Q: What does MACE-MPA-0 (machine-learned potential) give for Ge1 Hf1 N8 Si4 (I-4) (remark: doubtful: the cell and its end members may not have kept one structure)?
A: The mixing enthalpy with respect to I-42d GeSi₂N₄ and I-42d HfSi₂N₄ is 46.38 meV atom⁻¹.

Q: What does DFT-HSE06 give for layered hexagonal AlN?
A: The calculated largest spacing between adjacent energy levels near the Fermi level is 4.518 eV and the calculated energy gap between occupied and unoccupied states is 4.518 eV.
Experiment gives AlN (phase not stated) a band gap of 6.2 eV (extrapolated to 0 K, Varshni fit).

Task: estimate the DFT-PBE result for a N1 Zr1(10-10) slab (P6₃/mmc) (film 11.0 angstroms in thickness) (remark: doubtful: it includes the strain energy of another functional's geometry).
Answer: surface energy γ 2.21 J m-2

Task: estimate the DFT-PBEsol result for an Au4 Hf1 Zr1(100) slab (C2/m) (film 13.1 angstroms in thickness).
Answer: mean density of states in a window of roughly ±0.2 eV centred on EF 0.823 states/eV per atom

Q: What does DFT-PBEsol give for Ca1 Hf1 O6 Pb1 Sn1 (Pmm2)?
A: The harmonic average of the effective mass of holes over crystal directions is 0.726 m_0.

Q: What does DFT-r2SCAN give for a D022 VAl₃(100) slab (film 3.8 angstroms in thickness)?
A: The surface energy γ is 2.10 J m-2.

Task: estimate the DFT-PBE result for a CsCl-type FeAl(110) slab (film 8.2 angstroms in thickness).
Answer: surface energy γ 1.89 J m-2

Task: estimate the DFT-r2SCAN result for an As2 Ga3 Sb1(010) slab (Imm2) (film 18.6 angstroms in thickness).
Answer: conduction band minimum below the vacuum level 3.94 eV